Relaxed structures from a DFT study of interstitial S at the 90° Shockley partial in Si (Fd-3m)

They can include metastable forms and reference structures, such as a clean host or a free molecule. Learned potentials proposed many of the starting structures, and made any amorphous part.

The defect in the dipole's cell (SSi576), relaxed in r2SCAN:
577
Lattice="18.8433 -18.9121 -0.0004 21.0148 18.9121 -0.0003 0 0 15.3992" pbc="T T T"
Si 16.431 -13.009 0.036
Si 23.08 -12.99 0.045
Si 18.651 -12.216 0.034
Si 25.253 -12.155 0.041
Si 11.922 -9.851 0.031
Si 18.626 -9.855 -0.001
Si 14.161 -9.054 -0.001
Si 7.475 -6.649 0.049
Si 9.707 -5.786 0.047
Si 26.25 9.065 0.01
Si 21.787 9.845 0
Si 28.488 9.867 0.035
Si 15.159 12.183 0.006
Si 21.761 12.204 0.031
Si 17.354 12.956 0.04
Si 23.974 12.997 0.043
Si 21.004 -16.153 0.09
Si 16.512 -15.373 0.061
Si 9.7 -3.371 0.066
Si 31.763 -2.812 0.098
Si 5.074 -2.745 0.1
Si 37.91 -0.413 0.12
Si 35.297 2.733 0.065
Si 8.646 2.9 0.13
Si 4.337 3.57 0.097
Si 30.663 5.886 0.095
Si 32.925 6.661 0.051
Si 17.276 15.295 0.098
Si 23.88 15.356 0.079
Si 19.432 16.145 0.072
Si 4.747 -0.39 0.25
Si 2.492 0.404 0.171
Si 35.612 0.375 0.169
Si 30.597 3.51 0.162
Si 9.097 0.622 0.528
Si 31.116 -0.603 0.711
Si 11.363 0.63 1.425
Si 28.91 -0.645 1.596
Si 15.741 -0.399 1.704
Si 26.392 -3.616 1.846
Si 13.151 -3.474 1.827
Si 19.897 -3.546 1.847
Si 28.595 -2.941 1.837
Si 15.451 -2.744 1.829
Si 22.131 -2.741 1.847
Si 22.369 -0.388 1.815
Si 18.002 0.39 1.778
Si 24.607 0.417 1.803
Si 18.278 2.738 1.829
Si 11.772 2.912 1.788
Si 13.987 3.595 1.81
Si 14.049 5.934 1.849
Si 21.936 -9.853 1.923
Si 15.289 -9.842 1.928
Si 28.518 -9.793 1.875
Si 17.521 -9.059 1.92
Si 24.132 -9.048 1.917
Si 30.736 -6.786 1.873
Si 17.556 -6.696 1.882
Si 24.148 -6.708 1.884
Si 32.911 -5.97 1.939
Si 13.086 -5.855 1.881
Si 19.789 -5.905 1.88
Si 26.351 -5.946 1.866
Si 24.928 2.762 1.873
Si 20.513 3.543 1.851
Si 27.214 3.516 1.903
Si 20.627 5.901 1.879
Si 27.31 5.891 1.92
Si 16.254 6.702 1.865
Si 22.857 6.698 1.895
Si 9.683 6.803 1.866
Si 16.278 9.048 1.894
Si 22.898 9.06 1.922
Si 11.903 9.81 1.873
Si 18.482 9.832 1.918
Si 25.128 9.851 1.939
Si 17.671 -16.152 1.993
Si 19.873 -15.357 2
Si 13.081 -13.015 1.974
Si 19.773 -13.001 1.964
Si 15.309 -12.213 1.96
Si 21.972 -12.206 1.962
Si 10.809 -9.022 1.961
Si 10.828 -6.618 1.961
Si 6.321 -5.881 1.98
Si 32.85 -3.634 1.99
Si 6.253 -3.51 2.011
Si 34.988 -2.775 2.001
Si 8.473 -2.647 2.026
Si 38.997 0.4 2.041
Si 31.925 2.704 2.036
Si 5.439 2.771 2.03
Si 34.161 3.524 2.003
Si 7.566 3.665 2.041
Si 7.505 5.996 1.972
Si 29.558 6.689 2.004
Si 29.591 9.074 1.98
Si 18.454 12.18 1.956
Si 25.111 12.22 1.964
Si 20.644 12.995 1.957
Si 20.548 15.352 1.993
Si 22.741 16.15 2.006
Si 1.403 -0.404 2.071
Si 34.585 -0.432 2.138
Si 5.821 0.426 2.193
Si 8.096 -0.309 2.385
Si 32.319 0.371 2.391
Si 12.375 -0.304 3.423
Si 28.001 0.317 3.577
Si 14.667 0.403 3.603
Si 12.029 -2.646 3.744
Si 19.07 -0.403 3.719
Si 25.719 -0.397 3.683
Si 21.319 0.405 3.746
Si 14.991 2.747 3.728
Si 10.769 3.761 3.739
Si 18.634 -9.845 3.85
Si 25.222 -9.824 3.847
Si 20.849 -9.052 3.844
Si 27.419 -9.049 3.805
Si 14.198 -6.669 3.812
Si 20.881 -6.693 3.81
Si 27.422 -6.729 3.794
Si 29.643 -6.053 3.791
Si 16.452 -5.905 3.803
Si 23.095 -5.891 3.807
Si 29.644 -3.749 3.77
Si 16.552 -3.542 3.762
Si 23.194 -3.534 3.779
Si 18.813 -2.755 3.769
Si 25.413 -2.745 3.767
Si 28.374 2.667 3.789
Si 21.59 2.755 3.78
Si 17.213 3.533 3.754
Si 23.845 3.553 3.802
Si 17.32 5.888 3.785
Si 23.957 5.915 3.823
Si 10.775 6.066 3.78
Si 12.995 6.741 3.779
Si 19.536 6.685 3.806
Si 26.207 6.691 3.847
Si 19.576 9.04 3.836
Si 12.999 9.061 3.799
Si 15.197 9.833 3.823
Si 21.786 9.845 3.848
Si 21.002 -16.152 3.931
Si 16.549 -15.353 3.92
Si 16.451 -12.992 3.889
Si 23.078 -12.991 3.893
Si 18.666 -12.205 3.885
Si 25.251 -12.157 3.89
Si 11.926 -9.847 3.883
Si 14.166 -9.05 3.85
Si 7.473 -6.636 3.907
Si 9.708 -5.784 3.898
Si 9.701 -3.369 3.917
Si 31.776 -2.877 3.933
Si 5.077 -2.744 3.945
Si 35.351 2.756 3.931
Si 30.708 3.402 3.936
Si 4.335 3.569 3.942
Si 30.703 5.817 3.908
Si 32.942 6.666 3.899
Si 26.248 9.069 3.867
Si 28.482 9.885 3.9
Si 15.171 12.167 3.854
Si 21.763 12.205 3.875
Si 17.348 12.99 3.872
Si 23.975 12.999 3.89
Si 17.256 15.344 3.914
Si 23.884 15.358 3.923
Si 19.431 16.155 3.919
Si 37.956 -0.4 3.98
Si 2.495 0.405 3.994
Si 35.698 0.398 4.017
Si 8.643 2.9 3.979
Si 4.749 -0.388 4.084
Si 31.334 -0.599 4.343
Si 9.095 0.623 4.377
Si 11.36 0.63 5.276
Si 29.102 -0.601 5.395
Si 15.739 -0.398 5.557
Si 17.999 0.392 5.634
Si 24.687 0.402 5.64
Si 11.771 2.912 5.638
Si 28.517 -9.795 5.727
Si 30.738 -6.786 5.725
Si 17.56 -6.692 5.734
Si 24.168 -6.689 5.735
Si 13.086 -5.854 5.733
Si 19.793 -5.902 5.732
Si 26.374 -5.917 5.717
Si 26.443 -3.577 5.693
Si 13.151 -3.474 5.679
Si 19.901 -3.543 5.7
Si 28.662 -2.89 5.678
Si 15.451 -2.744 5.681
Si 22.137 -2.737 5.703
Si 22.42 -0.389 5.659
Si 18.273 2.742 5.682
Si 24.967 2.751 5.711
Si 20.507 3.543 5.704
Si 27.268 3.483 5.728
Si 13.985 3.596 5.661
Si 14.048 5.934 5.699
Si 20.624 5.899 5.73
Si 16.257 6.693 5.712
Si 22.852 6.701 5.747
Si 9.681 6.801 5.717
Si 16.285 9.033 5.738
Si 11.902 9.81 5.724
Si 17.703 -16.142 5.846
Si 13.092 -13.015 5.825
Si 19.787 -12.991 5.815
Si 15.318 -12.209 5.811
Si 21.984 -12.195 5.813
Si 15.294 -9.838 5.779
Si 21.947 -9.841 5.774
Si 17.526 -9.055 5.771
Si 10.813 -9.023 5.811
Si 24.143 -9.034 5.768
Si 10.829 -6.618 5.812
Si 32.924 -5.993 5.786
Si 6.317 -5.871 5.832
Si 32.874 -3.665 5.827
Si 35.004 -2.768 5.843
Si 27.332 5.866 5.759
Si 7.503 5.995 5.822
Si 29.587 6.645 5.822
Si 29.604 9.048 5.815
Si 22.895 9.063 5.772
Si 18.481 9.839 5.758
Si 25.123 9.856 5.789
Si 18.455 12.191 5.785
Si 25.109 12.225 5.814
Si 20.65 12.993 5.801
Si 20.557 15.348 5.831
Si 22.749 16.15 5.85
Si 19.896 -15.346 5.853
Si 6.251 -3.503 5.863
Si 8.472 -2.645 5.876
Si 1.45 -0.399 5.912
Si 39.075 0.416 5.871
Si 31.958 2.669 5.874
Si 5.431 2.771 5.881
Si 34.183 3.525 5.852
Si 7.56 3.663 5.891
Si 34.663 -0.413 5.973
Si 5.812 0.425 6.039
Si 32.385 0.329 6.142
Si 8.09 -0.308 6.233
Si 12.37 -0.304 7.273
Si 28.136 0.294 7.447
Si 25.806 -0.39 7.536
Si 14.661 0.404 7.452
Si 27.429 -6.72 7.645
Si 29.648 -6.04 7.642
Si 29.667 -3.733 7.624
Si 16.554 -3.54 7.613
Si 23.217 -3.525 7.627
Si 18.816 -2.753 7.62
Si 25.441 -2.73 7.615
Si 12.026 -2.646 7.594
Si 19.087 -0.402 7.563
Si 21.347 0.402 7.586
Si 14.989 2.748 7.579
Si 28.406 2.657 7.642
Si 21.601 2.754 7.622
Si 17.209 3.538 7.608
Si 23.859 3.547 7.633
Si 10.767 3.759 7.589
Si 17.316 5.895 7.641
Si 10.774 6.064 7.63
Si 12.993 6.741 7.63
Si 16.462 -12.986 7.739
Si 23.08 -12.988 7.746
Si 18.675 -12.198 7.736
Si 25.253 -12.154 7.742
Si 11.931 -9.847 7.733
Si 18.641 -9.839 7.7
Si 25.226 -9.819 7.698
Si 14.17 -9.048 7.701
Si 20.856 -9.045 7.695
Si 27.422 -9.042 7.655
Si 14.2 -6.667 7.662
Si 20.89 -6.687 7.66
Si 7.473 -6.643 7.749
Si 16.454 -5.903 7.654
Si 23.105 -5.881 7.657
Si 9.706 -5.785 7.748
Si 30.717 5.811 7.748
Si 23.963 5.91 7.665
Si 19.534 6.688 7.653
Si 26.214 6.684 7.679
Si 32.952 6.666 7.748
Si 19.574 9.042 7.679
Si 12.999 9.062 7.65
Si 26.25 9.064 7.707
Si 15.206 9.809 7.667
Si 21.785 9.846 7.698
Si 28.487 9.874 7.733
Si 15.19 12.133 7.689
Si 21.763 12.205 7.724
Si 17.36 12.975 7.712
Si 23.974 13 7.741
Si 17.28 15.326 7.74
Si 21.003 -16.149 7.791
Si 16.568 -15.345 7.769
Si 9.698 -3.369 7.767
Si 31.817 -2.905 7.762
Si 5.077 -2.741 7.798
Si 38.046 -0.398 7.792
Si 35.832 0.414 7.807
Si 35.38 2.757 7.776
Si 8.64 2.9 7.829
Si 30.734 3.399 7.768
Si 4.336 3.571 7.798
Si 23.885 15.359 7.772
Si 19.451 16.148 7.757
Si 4.756 -0.386 7.942
Si 2.507 0.409 7.853
Si 31.394 -0.621 8.053
Si 9.087 0.622 8.229
Si 11.355 0.629 9.127
Si 29.204 -0.581 9.357
Si 15.739 -0.398 9.401
Si 26.462 -3.559 9.546
Si 13.149 -3.475 9.528
Si 19.911 -3.54 9.548
Si 28.684 -2.866 9.538
Si 15.448 -2.744 9.529
Si 22.151 -2.734 9.55
Si 22.442 -0.387 9.504
Si 18 0.392 9.472
Si 24.717 0.401 9.481
Si 18.278 2.741 9.528
Si 11.769 2.911 9.488
Si 20.514 3.545 9.546
Si 13.983 3.595 9.511
Si 14.047 5.934 9.55
Si 15.297 -9.837 9.629
Si 21.949 -9.839 9.626
Si 28.519 -9.792 9.577
Si 17.528 -9.053 9.621
Si 24.146 -9.028 9.619
Si 30.739 -6.775 9.578
Si 17.564 -6.691 9.584
Si 24.175 -6.682 9.586
Si 32.945 -6.037 9.615
Si 13.085 -5.856 9.582
Si 19.798 -5.899 9.581
Si 26.382 -5.903 9.568
Si 32.92 -3.728 9.633
Si 24.963 2.752 9.551
Si 27.253 3.494 9.551
Si 20.626 5.903 9.577
Si 27.327 5.873 9.597
Si 16.253 6.702 9.572
Si 22.857 6.699 9.591
Si 29.579 6.655 9.649
Si 9.683 6.803 9.568
Si 16.279 9.046 9.604
Si 22.897 9.061 9.62
Si 11.901 9.818 9.576
Si 18.484 9.828 9.606
Si 25.126 9.851 9.635
Si 18.461 12.173 9.627
Si 17.686 -16.145 9.711
Si 19.884 -15.348 9.713
Si 13.102 -13.014 9.675
Si 19.783 -12.992 9.67
Si 15.324 -12.206 9.661
Si 21.981 -12.195 9.666
Si 10.811 -9.025 9.658
Si 10.827 -6.62 9.661
Si 6.318 -5.879 9.68
Si 6.249 -3.508 9.713
Si 35.036 -2.802 9.665
Si 8.469 -2.646 9.727
Si 34.832 -0.439 9.72
Si 32.655 0.37 9.66
Si 39.084 0.414 9.727
Si 31.991 2.665 9.691
Si 5.435 2.772 9.734
Si 34.2 3.526 9.697
Si 7.563 3.665 9.743
Si 7.504 5.996 9.673
Si 29.601 9.053 9.655
Si 25.108 12.221 9.663
Si 20.651 12.99 9.652
Si 20.562 15.344 9.678
Si 22.752 16.15 9.702
Si 1.457 -0.399 9.771
Si 5.809 0.426 9.9
Si 8.087 -0.309 10.089
Si 12.372 -0.304 11.122
Si 31.439 -0.653 11.293
Si 28.093 0.336 11.296
Si 14.665 0.404 11.3
Si 12.026 -2.646 11.444
Si 19.077 -0.403 11.402
Si 25.78 -0.38 11.415
Si 21.331 0.405 11.415
Si 14.991 2.747 11.426
Si 10.769 3.761 11.439
Si 25.226 -9.819 11.548
Si 14.163 -9.055 11.549
Si 20.85 -9.049 11.546
Si 27.421 -9.04 11.505
Si 14.196 -6.672 11.511
Si 20.889 -6.69 11.51
Si 27.428 -6.719 11.495
Si 29.642 -6.032 11.5
Si 16.45 -5.907 11.502
Si 23.105 -5.881 11.507
Si 29.673 -3.724 11.476
Si 16.552 -3.543 11.459
Si 23.221 -3.525 11.479
Si 31.836 -2.945 11.514
Si 18.812 -2.755 11.464
Si 25.447 -2.723 11.47
Si 28.353 2.687 11.478
Si 21.6 2.756 11.468
Si 17.213 3.536 11.454
Si 23.859 3.548 11.479
Si 17.319 5.892 11.49
Si 23.963 5.911 11.513
Si 10.776 6.066 11.48
Si 12.995 6.742 11.479
Si 19.535 6.69 11.505
Si 26.216 6.681 11.528
Si 19.573 9.047 11.535
Si 13 9.063 11.499
Si 15.196 9.839 11.537
Si 21.786 9.845 11.548
Si 21.004 -16.152 11.643
Si 16.523 -15.365 11.636
Si 16.442 -13.003 11.595
Si 23.081 -12.989 11.597
Si 18.66 -12.209 11.59
Si 25.253 -12.153 11.592
Si 11.925 -9.855 11.582
Si 18.634 -9.848 11.552
Si 7.473 -6.647 11.599
Si 9.706 -5.786 11.597
Si 9.698 -3.37 11.617
Si 30.662 3.412 11.559
Si 4.337 3.57 11.649
Si 30.698 5.819 11.568
Si 32.936 6.654 11.59
Si 26.25 9.062 11.557
Si 28.487 9.868 11.583
Si 15.17 12.176 11.573
Si 21.76 12.204 11.578
Si 17.367 12.946 11.553
Si 23.973 12.998 11.592
Si 17.301 15.281 11.565
Si 23.88 15.358 11.627
Si 19.458 16.138 11.61
Si 5.073 -2.744 11.651
Si 38.056 -0.409 11.654
Si 2.49 0.404 11.723
Si 35.836 0.385 11.655
Si 35.32 2.72 11.655
Si 8.643 2.9 11.68
Si 4.745 -0.389 11.801
Si 9.091 0.622 12.08
S 32.865 -0.018 12.973
Si 11.36 0.629 12.976
Si 15.742 -0.398 13.25
Si 29.047 -0.465 13.274
Si 22.384 -0.388 13.345
Si 18.003 0.391 13.32
Si 24.632 0.409 13.316
Si 11.772 2.911 13.338
Si 28.522 -9.789 13.425
Si 30.743 -6.775 13.423
Si 17.549 -6.708 13.431
Si 24.18 -6.674 13.435
Si 13.084 -5.856 13.431
Si 19.784 -5.911 13.428
Si 26.39 -5.888 13.418
Si 13.15 -3.475 13.376
Si 19.895 -3.55 13.393
Si 26.488 -3.536 13.397
Si 28.722 -2.821 13.4
Si 15.45 -2.744 13.377
Si 22.13 -2.74 13.392
Si 18.278 2.74 13.377
Si 24.947 2.754 13.408
Si 20.514 3.544 13.395
Si 27.242 3.496 13.42
Si 13.987 3.595 13.359
Si 14.049 5.934 13.398
Si 20.627 5.902 13.427
Si 16.255 6.7 13.419
Si 22.858 6.699 13.441
Si 9.685 6.805 13.416
Si 11.907 9.818 13.423
Si 19.782 -12.995 13.518
Si 15.27 -12.254 13.51
Si 21.981 -12.195 13.515
Si 15.27 -9.87 13.478
Si 21.95 -9.838 13.474
Si 17.506 -9.076 13.469
Si 10.809 -9.026 13.506
Si 24.148 -9.024 13.468
Si 10.826 -6.621 13.509
Si 6.319 -5.88 13.529
Si 32.908 -5.922 13.492
Si 32.853 -3.565 13.527
Si 35.082 -2.927 13.525
Si 34.044 5.824 13.525
Si 27.321 5.874 13.455
Si 7.506 5.997 13.522
Si 29.58 6.64 13.506
Si 16.28 9.044 13.453
Si 29.6 9.042 13.506
Si 22.897 9.061 13.471
Si 18.481 9.838 13.464
Si 25.127 9.85 13.485
Si 18.452 12.189 13.497
Si 25.109 12.22 13.513
Si 20.647 12.99 13.508
Si 20.55 15.344 13.542
Si 17.686 -16.151 13.555
Si 19.884 -15.351 13.558
Si 6.25 -3.509 13.563
Si 8.47 -2.647 13.577
Si 34.91 -0.613 13.556
Si 1.423 -0.404 13.643
Si 39.03 0.402 13.617
Si 5.437 2.771 13.583
Si 31.652 2.785 13.621
Si 34.029 3.413 13.557
Si 7.565 3.665 13.592
Si 22.742 16.148 13.56
Si 5.812 0.425 13.75
Si 8.09 -0.309 13.939
Si 31.067 0.525 14.075
Si 12.376 -0.305 14.971
Si 14.669 0.403 15.15
Si 27.859 0.342 15.176
Si 27.426 -6.722 15.342
Si 29.647 -6.046 15.341
Si 29.657 -3.739 15.337
Si 16.551 -3.544 15.309
Si 23.191 -3.54 15.32
Si 18.812 -2.756 15.314
Si 25.41 -2.747 15.311
Si 12.028 -2.646 15.293
Si 19.07 -0.404 15.258
Si 25.623 -0.392 15.259
Si 21.319 0.406 15.277
Si 14.993 2.747 15.277
Si 21.594 2.756 15.322
Si 17.215 3.534 15.305
Si 23.85 3.552 15.336
Si 10.771 3.761 15.288
Si 17.32 5.891 15.339
Si 10.777 6.066 15.329
Si 12.996 6.74 15.328
Si 12.999 9.06 15.348
Si 25.225 -9.821 15.396
Si 20.842 -9.058 15.392
Si 27.422 -9.043 15.352
Si 14.196 -6.672 15.36
Si 20.876 -6.699 15.357
Si 16.45 -5.907 15.351
Si 23.09 -5.894 15.353
Si 28.3 2.688 15.382
Si 23.961 5.913 15.365
Si 19.536 6.689 15.355
Si 26.212 6.688 15.383
Si 19.574 9.046 15.386
Si 15.192 9.844 15.373
